DFT results

| crystal | space group | method | V/N [Å³/atom] |
|---|---|---|---|
| BaZrS3 (barium zirconium trisulfide) | No. 194 | DFT-PBEsol | 24.3 |
| Fe3AsO4F3 | No. 146 | PBE+U | 17.5 |